Computed values

Calculations on the reaction Ir(CH3C(O)CHC(CH2)O)(acac)2* → Ir(acac)2* + CH3C(O)CHC(CH2)O* on Ir(100) (acac: acetylacetonate) with rev-vdW-DF2 (remark: the barrier may be too low, as DFT didn't follow the whole path) yield a dTS(Ir-O), breaking bond of 2.79 Å, a magnitude of the TS imaginary frequency with the slab atoms held fixed of 33 cm⁻¹, a net QTAIM charge on the adsorbate in the transition state of -1.17 e and a ZPE correction to the forward barrier of -0.18 eV.